Simulation summary

- YAl₃N₄ (space group Cm), Cd at the Y position, ordered phase of the alloy: r2SCAN (remark: this charge state isn't settled) Bader charge on Cd for defect charge state q = +3 0.93 e, Bader charge on Cd for defect charge state q = +2 0.82 e, Bader charge on Cd for defect charge state q = 0 0.93 e, Bader charge on Cd for defect charge state q = -1 0.91 e
- hafnon (HfSiO₄), Cd at the Si position: r2SCAN Bader charge on Cd for defect charge state q = +2 1.27 e, Bader charge on Cd for defect charge state q = +1 1.27 e, Bader charge on Cd for defect charge state q = -2 1.27 e, Bader charge on Cd for defect charge state q = -4 0.47 e